Computed values

[DFT (LDA)] CeAu2Al [No. 225], in the CeAu2In lattice: spin polarization around the Fermi energy = 43.46 %, largest on-site spin moment = 0.407 μB
[WC] Mg3GaN [No. 221] (remark: without LO-TO splitting): highest-frequency Γ mode without LO–TO splitting = 492 cm^-1
[DFT (LDA)] CO2 [No. 205], P = 2 GPa: lowest optical-branch frequency at the BZ center (negative for an imaginary mode) = 102.0 cm^-1
[DFT (LDA)] 3R-MoSe2 [No. 160], uniaxially strained by +0.5% along [1-100]: lowest optical-branch frequency at the BZ center (negative for an imaginary mode) = 167.6 cm^-1